Calculated properties

TiFeNiAl (F-43m, no. 216), biaxially strained by +4.5% in the (001) plane by PET-OMat-S (machine-learned potential) (remark: without LO-TO splitting) -> highest phonon wavenumber at q = 0 (without LO–TO splitting) 357 cm-1
InZn5 (P4/mmm, no. 123) by optB88-vdW -> volume per atom 17.4 Å³/atom
Ir2Si (P-62m, no. 189) by PBEsol (remark: without LO-TO splitting) -> highest phonon wavenumber at q = 0 (without LO–TO splitting) 450 cm-1
Sc2InAlN4 (R-3m) by PBEsol -> formation enthalpy -1.27 eV atom⁻¹